orthorhombic AuLuOSe (space group No. 67) by rev-vdW-DF2 -> calculated direct band gap 0.519 eV
tetragonal Ga4PAsSb2 (space group No. 115), on the lattice of In4PAsSb2 by HISS+SOC (remark: doubtful: the k-points may have missed a band edge, or a crossing of bands) -> calculated direct band gap 0.149 eV
BaSrS2O8 (space group R-3), at 5 GPa by hybrid DFT (HSE06) -> calculated direct band gap 8.287 eV
monoclinic TaNaOCl4 (space group No. 5), -0.8% biaxial strain in the (100) plane by DD-RSH-CAM -> calculated direct band gap 5.257 eV